Q: What does r2SCAN-D4/SMD//B3LYP-D4 with no outer waters give for the aqueous-phase ligand substitution step [Co(NH3)2(H2O)4]²⁺ + NH3 ⇄ [Co(NH3)3(H2O)3]²⁺ + H2O (remark: the same calculation in ωB97M-V/SMD missed its lab check; the method's mean absolute error on like measurements is 8.8 log units)?
A: The lg K for complex formation at 25 °C is 3.8.

Task: estimate the ωB97M-V/C-PCM//B3LYP-D4 with no outer waters result for the formation of [Al(C4H4O4)(H2O)5]⁺ and H2O from [Al(H2O)6]³⁺ and C4H4O4²⁻ in aqueous solution (ligand, in any protonation state: succinate) (remark: the same calculation in ωB97M-V/SMD missed its lab check).
Answer: lg K for complex formation at 25 °C 34.8

Q: What does r2SCAN-D4/SMD//B3LYP-D4 with no outer waters give for the binding of the C2H2N3⁻ anion to [Pb(H2O)6]²⁺ yielding [Pb(C2H2N3)(H2O)3]⁺ + 3 H2O in water (ligand, in any protonation state: 1,2,4-triazole) (remark: the same calculation in ωB97M-V/SMD missed its lab check; the method's mean absolute error on like measurements is 8.8 log units)?
A: The lg K for complex formation at 25 °C is 9.5.

Task: estimate the LC-ωPBE-D3(BJ)/SMD//B3LYP-D4 with no outer waters result for the aqueous equilibrium [Y(H2O)8]³⁺ + HPO4²⁻ ⇌ [Y(HPO4)(H2O)8]⁺ (ligand, in any protonation state: phosphate) (remark: the same calculation in ωB97M-V/SMD missed its lab check; the method's mean absolute error on like measurements is 8.8 log units).
Answer: lg K for complex formation at 25 °C 11.6

Task: estimate the ωB97M-V/SMD//B3LYP-D4 with no outer waters result for the reaction [Zn(H2O)6]²⁺ + C4H4NO2⁻ ⇌ [Zn(C4H4NO2)(H2O)5]⁺ + H2O in aqueous solution (ligand, in any protonation state: succinimidate) (remark: this method missed its lab check; the method's mean absolute error on like measurements is 8.1 log units).
Answer: lg K for complex formation at 25 °C 9.5 and standard Gibbs energy of reaction (Δ_rG°) at 25 °C -54.3 kJ mol⁻¹

Q: What does PBE0-D3(BJ)/SMD//B3LYP-D4 with no outer waters give for the reaction [Co(H2O)6]³⁺ + C4H4O6²⁻ ⇌ [Co(C4H4O6)(H2O)4]⁺ + 2 H2O in aqueous solution (ligand, in any protonation state: L-tartrate) (remark: the same calculation in ωB97M-V/SMD missed its lab check; the method's mean absolute error on like measurements is 8.8 log units)?
A: The lg K for complex formation at 25 °C is 28.3.

Task: estimate the LC-ωPBE-D3(BJ)/SMD//B3LYP-D4 with no outer waters result for the aqueous-phase ligand substitution step [Ru(NH3)4(H2O)2]²⁺ + NH3 ⇄ [Ru(NH3)5(H2O)]²⁺ + H2O (remark: the same calculation in ωB97M-V/SMD missed its lab check; the method's mean absolute error on like measurements is 8.8 log units).
Answer: lg K for complex formation at 25 °C 6.5

Task: estimate the ωB97M-V/SMD//B3LYP-D4 with 12 explicit outer waters result for the aqueous equilibrium [Co(H2O)6]²⁺ + CO3²⁻ ⇌ [Co(CO3)(H2O)4] + 2 H2O (ligand, in any protonation state: carbonate) (remark: this method missed its lab check; the method's mean absolute error on like measurements is 1.8 log units).
Answer: lg K for complex formation at 25 °C 8.3 and standard Gibbs energy of reaction (Δ_rG°) at 25 °C -47.5 kJ mol⁻¹

Q: What does ωB97M-V/SMD//B3LYP-D4 with 12 explicit outer waters give for the aqueous equilibrium [Fe(H2O)6]²⁺ + C3H4N2 ⇌ [Fe(C3H4N2)(H2O)5]²⁺ + H2O (ligand, in any protonation state: pyrazole) (remark: this method missed its lab check; the method's mean absolute error on like measurements is 1.8 log units)?
A: The lg K for complex formation at 25 °C is 2.6 and the standard Gibbs energy of reaction (Δ_rG°) at 25 °C is -15.1 kJ mol⁻¹.

Task: estimate the r2SCAN-D4/SMD//B3LYP-D4 with no outer waters result for the reaction [Ni(H2O)6]²⁺ + CH3O3S⁻ ⇌ [Ni(CH3O3S)(H2O)5]⁺ + H2O in aqueous solution (ligand, in any protonation state: methanesulfonate) (remark: the same calculation in ωB97M-V/SMD missed its lab check; the method's mean absolute error on like measurements is 8.8 log units).
Answer: lg K for complex formation at 25 °C 3.7

Q: What does ωB97M-V/SMD//B3LYP-D4 with no outer waters give for the aqueous equilibrium [Au(H2O)2]⁺ + C2H8N2 ⇌ [Au(C2H9N2)(OH)]⁺ + H2O (ligand, in any protonation state: ethylenediamine) (remark: this method missed its lab check; the method's mean absolute error on like measurements is 8.1 log units)?
A: The lg K for complex formation at 25 °C is 16.1 and the standard Gibbs energy of reaction (Δ_rG°) at 25 °C is -91.8 kJ mol⁻¹.

Q: What does PBE0-D3(BJ)/SMD//B3LYP-D4 with 12 explicit outer waters give for the reaction [Ru(H2O)6]²⁺ + C6H4N3⁻ ⇌ [Ru(C6H4N3)(H2O)5]⁺ + H2O in aqueous solution (ligand, in any protonation state: benzotriazole) (remark: the same calculation in ωB97M-V/SMD missed its lab check; the method's mean absolute error on like measurements is 2.2 log units; a structure keeps a stray imaginary mode)?
A: The lg K for complex formation at 25 °C is 15.1.